{"compound": "SiGe (F-43m) at 6.25% B occupancy of the Si site (1.5×10²¹ B atoms per cm³)", "system": "ordered alloy supercell, periodic charge-neutral doping, pristine r2SCAN lattice constants, SOC not included", "method": "DFT (r2SCAN)", "remark": "not checked against measurements", "energy shift of the top of the valence band on doping, with the cores of the host atoms lined up [eV]": 0.131, "Bloch spectral weight of the VB edge [%]": 99, "fraction of the valence band edge state on boron [%]": 3.4, "host-core-aligned shift of the conduction band minimum (CBM) with doping [eV]": 0.111, "unfolded weight at the conduction band edge Ec [%]": 99, "B character at the bottom of the conduction band [%]": 1.5}
{"compound": "ZnO (space group P63mc) doped with 2.6×10²¹ cm⁻³ Mo (6.25% of the Zn sublattice)", "system": "neutral dopants in a periodic supercell, undoped r2SCAN lattice parameters, without SOC", "method": "DFT (r2SCAN)", "remark": "not checked against measurements", "energy shift of the top of the valence band on doping, with the cores of the host atoms lined up [eV]": -0.034, "Bloch spectral weight of the VB edge [%]": 70, "fraction of the valence band edge state on molybdenum [%]": 0.3, "exchange splitting of the valence band maximum (minority minus majority spin) [eV]": 0.011, "host-core-aligned shift of the conduction band minimum (CBM) with doping [eV]": -0.054, "unfolded weight at the conduction band edge Ec [%]": 96}
{"compound": "heavily doped InP (F-43m) with 3.12% substitution of P by Te ([Te] = 6.1×10²⁰ cm⁻³)", "system": "neutral dopants in a periodic supercell, lattice constants fixed at the undoped r2SCAN+rVV10 values, without SOC", "method": "HSE06 on r²SCAN geometries", "remark": "not checked against measurements", "energy shift of the top of the valence band on doping, with the cores of the host atoms lined up [eV]": -0.045, "Bloch spectral weight of the VB edge [%]": 99, "fraction of the valence band edge state on tellurium [%]": 2.9, "host-core-aligned shift of the conduction band minimum (CBM) with doping [eV]": -0.058, "unfolded weight at the conduction band edge Ec [%]": 98, "Te character at the bottom of the conduction band [%]": 0.7}
{"compound": "Ta-doped 2H-MoS2 (P63/mmc) with 4.17% of Mo sites substituted (7.7×10²⁰ cm⁻³)", "system": "layered bulk, neutral dopants in a periodic supercell, undoped r2SCAN+rVV10 lattice parameters, without SOC", "method": "TASK on r²SCAN+rVV10 geometries", "remark": "not checked against measurements", "energy shift of the top of the valence band on doping, with the cores of the host atoms lined up [eV]": 0.082, "Bloch spectral weight of the VB edge [%]": 95, "fraction of the valence band edge state on tantalum [%]": 2.4, "host-core-aligned shift of the conduction band minimum (CBM) with doping [eV]": 0.028, "unfolded weight at the conduction band edge Ec [%]": 95, "Ta character at the bottom of the conduction band [%]": 0.3}
{"compound": "bulk Ge (Fd-3m) containing C_Ge defects at a site fraction of 1.56% (6.8×10²⁰ cm⁻³)", "system": "periodic dopants in charge state q = 0, undoped lattice parameters from r2SCAN, w/o SOC, CB edge taken as Ec(L)", "method": "LAK on r²SCAN geometries", "remark": "not checked against measurements", "energy shift of the top of the valence band on doping, with the cores of the host atoms lined up [eV]": -0.017, "Bloch spectral weight of the VB edge [%]": 97, "fraction of the valence band edge state on carbon [%]": 1.2, "host-core-aligned shift of the conduction band minimum (CBM) with doping [eV]": -0.092, "unfolded weight at the conduction band edge Ec [%]": 93, "C character at the bottom of the conduction band [%]": 1.4}
{"compound": "heavily doped InAs (F-43m) with 1.56% substitution of In by Cd ([Cd] = 2.8×10²⁰ cm⁻³)", "system": "neutral dopants in a periodic supercell, lattice constants fixed at the undoped r2SCAN+rVV10 values, without SOC", "method": "DFT (r2SCAN)", "remark": "not checked against measurements", "energy shift of the top of the valence band on doping, with the cores of the host atoms lined up [eV]": 0.044, "Bloch spectral weight of the VB edge [%]": 97, "fraction of the valence band edge state on cadmium [%]": 1.4, "host-core-aligned shift of the conduction band minimum (CBM) with doping [eV]": 0.035, "unfolded weight at the conduction band edge Ec [%]": 99, "Cd character at the bottom of the conduction band [%]": 0.5}
{"compound": "Ga-doped In2O3 (Ia-3, 6.25% of In sites substituted, 1.9×10²¹ cm⁻³)", "system": "periodic supercell, dopant charge state q = 0, site next to 6 O, undoped r2SCAN cell parameters, site point group -3, SOC not included", "method": "DFT (r2SCAN)", "remark": "not checked against measurements; another form is close in energy, and other methods may prefer it", "energy shift of the top of the valence band on doping, with the cores of the host atoms lined up [eV]": 0.028, "Bloch spectral weight of the VB edge [%]": 96, "fraction of the valence band edge state on gallium [%]": 0.5, "host-core-aligned shift of the conduction band minimum (CBM) with doping [eV]": -0.017, "unfolded weight at the conduction band edge Ec [%]": 100, "Ga character at the bottom of the conduction band [%]": 3.2}
{"compound": "heavily doped InAs (F-43m) with 3.12% substitution of As by C ([C] = 5.6×10²⁰ cm⁻³)", "system": "neutral dopants in a periodic supercell, lattice constants fixed at the undoped r2SCAN+rVV10 values, without SOC", "method": "HSE06 on r²SCAN geometries", "remark": "not checked against measurements", "energy shift of the top of the valence band on doping, with the cores of the host atoms lined up [eV]": 0.047, "Bloch spectral weight of the VB edge [%]": 98, "fraction of the valence band edge state on carbon [%]": 1.9, "host-core-aligned shift of the conduction band minimum (CBM) with doping [eV]": -0.057, "unfolded weight at the conduction band edge Ec [%]": 97, "C character at the bottom of the conduction band [%]": 2.2}